Q: What does r2SCAN+U give for Sr2GaMoO6 [P21/c]?
A: The average volume per atom is 12 Å3/atom.

Q: What does r2SCAN+rVV10 give for Cs3At2Br [P-3m1]?
A: The average volume per atom is 55 Å3/atom.